PBEsol gives SnPdLu (space group P6̄2m) a density of 10.91 g cm⁻³, an E_hull (compound itself excluded from the hull) of -106 meV/atom and an electronic density of states at the Fermi level N(EF) of 0.36 per eV per atom.
PBEsol predicts that Al5Se8 (space group F-43m) has a density of 4.57 g cm⁻³, an E_hull (compound itself excluded from the hull) of 55 meV/atom and an electronic density of states at the Fermi level N(EF) of 0.57 per eV per atom.
r²SCAN+rVV10 gives ZnCd₂SrSe₄ (space group I4̄) a density of 4.89 g cm⁻³, an E_hull (compound itself excluded from the hull) of 144 meV/atom and a cohesive energy per atom of 3.16 eV atom⁻¹.
r²SCAN+rVV10 predicts that antimony sulfide (space group P2₁/c) has a density of 4.32 g cm⁻³, an E_hull (compound itself excluded from the hull) of 34 meV/atom and a cohesive energy per atom of 3.25 eV atom⁻¹. In the lab, Sb2S3 (Pnma) shows a cohesive energy of 3.12 eV per atom (heats of formation). In the lab, Sb2S3 (stibnite, Pnma) shows a density of 4.63 g/cm³ (calculated from X-ray cell).